Simulation summary

Q: What does r²SCANh give for Mg24InAl15N32 (space group P1)?
A: The formation energy per atom is -1.09 eV/atom.

Q: What does r2SCAN give for Cu3RuO6 (space group R-3)?
A: The maximum atomic magnetic moment μ<sub>max</sub> is 1.20 Bohr magnetons, the saturation magnetic polarisation J<sub>s</sub> is 0.12 T, the magnitude of the spin polarization at the Fermi level is 93 % and the lowest energy among non-FM spin configurations, referenced to FM is 33 meV per magnetic atom.

Task: estimate the r2SCAN result for MgFeIr (space group Imma).
Answer: volume per atom 15.3 Å³ per atom

Q: What does RPBE give for the Zr<sub>4</sub>Ni<sub>2</sub>N(211) surface (space group Fd-3m, No. 227) (slab: large)?
A: The E<sub>ad</sub> of H using RPBE is -1.269 eV.

Task: estimate the r2SCAN result for the tetragonal BaNi<sub>2</sub>As<sub>2</sub>(103) surface (spin-unpolarized).
Answer: surface energy σ 0.59 J/m^2

Task: estimate the r2SCAN result for the (132) surface of Mg6PtAg5 (space group Cmmm).
Answer: workfunction 4.08 eV

Q: What does r²SCAN, against HSE06's band edges give for Ni incorporated on the Al sublattice in ordered In<sub>0.5</sub>Al<sub>0.5</sub>P (space group P-4m2, No. 115)?
A: The donor depth below E<sub>c</sub> is 2.21 eV, the E<sub>A</sub> − E<sub>V</sub> is 0.76 eV, the deepest defect energy level (above the VBM or below the CBM, whichever is closer) is 0.76 eV, the photon energy ħω_max at the maximum of the defect emission band is 1.27 eV and the classical capture barrier is 1.70 eV.

Task: estimate the r2SCAN result for dysprosium copper silicide (DyCu2Si2) (space group #139).
Answer: shear modulus G 81 GPa and E 200 GPa

Q: What does r2SCAN give for the ScHf<sub>6</sub>N<sub>8</sub>(100) surface (space group Fm-3m, No. 225)?
A: The surface energy σ is 1.61 J/m^2.

Task: estimate the r2SCAN result for Cs<sub>2</sub>BaNb<sub>2</sub>O<sub>7</sub> (space group Fmm2, No. 42).
Answer: effective electron mass m<sub>n</sub>* in the direction of lowest mass 0.54 m_0, CB to CB+1 separation ΔE at the CBM k-point 0.05 eV, smallest vertical gap to the next band up among states near the conduction band edge 0.02 eV, abs(E<sub>c</sub>↑ − E<sub>c</sub>↓) 0.00 eV, effective hole mass m<sub>h</sub>* along the direction of smallest mass 2.20 m_0 and splitting between the top two valence bands at the VBM 0.03 eV

Q: What does r2SCAN give for B2 ZrCo (space group Pm-3m, No. 221)?
A: The elongation of the Wulff polyhedron is 1, the flatness of the equilibrium crystal habit is 1, the percentage of total facet area from the dominant form in the equilibrium morphology is 61 %, the area-averaged γ of the equilibrium crystal shape (ECS) is 2.086 J/m^2, the 5 nm particle formation energy is -0.048 eV/atom and the sphericity (Wulff construction) is 0.96.

Task: estimate the r2SCAN result for Ga<sub>2</sub>Se<sub>3</sub> (space group P6<sub>1</sub>, No. 169).
Answer: mass per unit volume 4.92 g/cm^3, energy relative to competing phases -16 meV atom⁻¹ and crystal binding energy relative to isolated atoms 3.35 eV/atom
In the lab, Ga2Se3 (phase not stated) shows a cohesive energy of 3.37 eV per atom (heats of formation).